Simulation summary

RPBE-D3//r2SCAN+rVV10 gives thiophene adsorbed on β-Si3N4(0001) with 6.0 NH2 and 6.0 NH per nm² (intact molecule, surface coverage 0.67 nm^-2) (remark: not checked against measurements) a binding energy to the surface (negative if bound) of -0.42 eV.

RPBE//rev-vdW-DF2 predicts that O3 adsorbed on Ru(0001) precovered with 0.6 cymene per nm² (1.59 nm² cell, cymene: p-cymene) (remark: the same calculation in rev-vdW-DF2 missed its lab check on clean surfaces; includes a transfer of charge that depends on the cell, and is probably overstated; an adsorbed state may be short-lived; only a state on top of the layer, and a chemisorbed one may have been missed; it may split as it lands) has a ΔE_ads (negative for stable adsorption) of -0.37 eV.

r2SCAN+rVV10 predicts that isobutene adsorbed on hydroxylated α-Al2O3(0001), with 15.3 bridging OH per nm² (intact molecule, surface coverage 0.73 nm^-2) (remark: not checked against measurements) has a binding energy to the surface (negative if bound) of -0.51 eV.

RPBE//rev-vdW-DF2 gives Rh(211) with adsorbed HCHO (remark: the same calculation in rev-vdW-DF2 missed its lab check) a ΔE_ads (negative for stable adsorption) of -0.83 eV and a ΔE_f (vs. CH4(g), H2O(g), H2(g)) of 1.54 eV.

ωB97M-V//r2SCAN+rVV10 predicts that thiophene adsorbed on α-cristobalite SiO2(101) with 4.9 single silanols per nm² (intact molecule, surface coverage 0.61 nm^-2) (remark: the same calculation in r2SCAN+rVV10 missed its lab check) has a binding energy to the surface (negative if bound) of -0.56 eV.

HSE06-D3//r2SCAN+rVV10 predicts that atomic chlorine on bromine-terminated silicon (100) (2×1) with one bromine per dimer atom (coverage of 0.85 × 10¹⁴ cm⁻²) (remark: not checked against measurements) has a binding energy to the surface (negative if bound) of -1.37 eV and an energy of adsorption from half an isolated Cl2 molecule of -0.06 eV.

HSE06-D3//r2SCAN+rVV10 predicts that BuSH adsorbed on fluorinated monoclinic HfO2(-111), with 18.3 F per nm² (intact molecule, surface coverage 0.76 nm^-2) (remark: not checked against measurements; the surface is metastable, as it has a lower form; a bond of the surface opens) has a binding energy to the surface (negative if bound) of -1.14 eV.

optB88-vdW//rev-vdW-DF2 predicts that Ir(acac)(CO)2 adsorbed on Ir(111) precovered with 3.7 NH per nm² (1.61 nm² cell, acac: acetylacetonate) (remark: the same calculation in rev-vdW-DF2 missed its lab check on clean surfaces; the layer rearranges into a higher form than its reference, and a lower one may exist; the search may have missed a lower arrangement of the layer) has a ΔE_ads (negative for stable adsorption) of -2.55 eV and a change in adsorption energy relative to the clean surface (positive = weaker binding) of 0.45 eV.

r2SCAN+rVV10//rev-vdW-DF2 gives Mo(111) with adsorbed Al(CH3)Cl2 (remark: the same calculation in rev-vdW-DF2 missed its lab check) a ΔE_ads (negative for stable adsorption) of -4.02 eV and a formation energy referenced to solid Al and gas-phase CH4, HCl and H2 of -5.57 eV.

r2SCAN+rVV10 predicts that GaEt3 adsorbed on TiN(111), with a full layer of NH in the places of the next N (coverage 1.08 per nm², intact) (remark: not checked against measurements; an idealized termination) has a binding energy to the surface (negative if bound) of -0.85 eV.

RPBE-D3//r2SCAN+rVV10 gives atomic O adsorbed on GaN(0001), with three Cl for every four top Ga atoms (coverage of 0.95 × 10¹⁴ cm⁻²) (remark: not checked against measurements; the slab has an unscreened polarization field; a bond of the surface opens) a binding energy to the surface (negative if bound) of -2.44 eV and an energy of adsorption from half an isolated O2 molecule of 0.45 eV.

ωB97M-V//r2SCAN+rVV10 predicts that atomic F adsorbed on fluorinated monoclinic ZrO2(-111), with 18.0 F per nm² (coverage 0.75 per nm²) (remark: not checked against measurements; the surface is metastable, as it has a lower form; a bond of the surface opens) has a binding energy to the surface (negative if bound) of -1.39 eV and an energy of adsorption from half an isolated F2 molecule of -0.57 eV.

rev-vdW-DF2 predicts that W(110) with adsorbed NO (remark: this method missed its lab check; some starts fell apart, so it may be short-lived) has a ΔE_ads (negative for stable adsorption) of -3.78 eV and a ΔE_f (vs. NH3(g), H2O(g), H2(g)) of 0.43 eV.

r2SCAN+rVV10//rev-vdW-DF2 predicts that Co/Si-terminated CoSi(100) with adsorbed SiCl2F2 (remark: the same calculation in rev-vdW-DF2 missed its lab check; an adsorbed state has a lower form, perhaps behind a barrier; the slab's lower magnetic state isn't used) has a ΔE_ads (negative for stable adsorption) of -0.63 eV and a formation energy referenced to gas-phase HF, SiH4, HCl and H2 of -5.05 eV.

ωB97M-V//r2SCAN+rVV10 predicts that CH4 on the 2×1 reconstructed Ge(100) surface terminated by one Cl per dimer atom (intact molecule, surface coverage 0.78 nm^-2) (remark: not checked against measurements) has a binding energy to the surface (negative if bound) of -0.12 eV.

RPBE//rev-vdW-DF2 predicts that MoF6/β-Mo2N(001) (mixed Mo/N termination) (remark: the same calculation in rev-vdW-DF2 missed its lab check) has a ΔE_ads (negative for stable adsorption) of -2.58 eV and a ΔE_f (vs. Mo(s), HF(g), H2(g)) of -3.72 eV.